## ScGa3Al2As6 (P3m1)
GGA-PBE results
hole effective mass (harmonic mean over directions): 0.239 mₑ

## zirconium silicate (ZrSiO4) (I41/amd), -0.75% axial strain in the [001] direction
GGA-PBEsol results
remark: doubtful: the differences between the cells may be largely numerical noise or rounding
hole effective mass (harmonic mean over directions): 2.181 mₑ

## ordered Hf0.5Zr0.5S2, ultrathin sheet, in-plane ε_xx = ε_yy = +3%
GGA-PBEsol results
hole effective mass (harmonic mean over directions): 0.255 mₑ
strain energy: 18.70 meV atom⁻¹
mean in-plane stress (σ_xx + σ_yy)/2 (negative in compression): 2.556 N/m

## SnCdO2 (P4mm), P = 1.5 GPa
LDA results
hole effective mass (harmonic mean over directions): 0.703 mₑ

## GeSi5N8 (I-4), -2% biaxial strain in the (110) plane
r²SCAN results
remark: doubtful
hole effective mass (harmonic mean over directions): 1.319 mₑ
strain energy: 15.06 meV atom⁻¹

## 4H-silicon carbide (P63mc)
LDA results
hole effective mass (harmonic mean over directions): 0.641 mₑ
observed: hole mass 1 m_e (4H, 300 K)

## Au3AsS3 (R3m)
GGA-PBE results
hole effective mass (harmonic mean over directions): 1.345 mₑ

## InGaZnO4 (R3m), -0.5% uniaxial strain along [11-20]
GGA-PBE results
remark: doubtful
hole effective mass (harmonic mean over directions): 0.984 mₑ

## aluminum niobate (AlNbO4) (Imm2), biaxially strained by +2% in the (001) plane
GLLB-SC results
remark: doubtful
hole effective mass (harmonic mean over directions): 3.703 mₑ

## Ca2ZrTiO6 (Pmm2)
GGA-PBE results
remark: doubtful
hole effective mass (harmonic mean over directions): 1.742 mₑ

## rock salt silver bromide (Fm-3m), biaxially strained by +0.5% in the (111) plane
PW91 results
remark: doubtful
hole effective mass (harmonic mean over directions): 0.576 mₑ
observed: unstrained AgBr (Fm-3m): hole mass 1.11 m_e (weighted average)

## GaScSi2O7 (C2)
GGA-PBE results
remark: doubtful
hole effective mass (harmonic mean over directions): 2.236 mₑ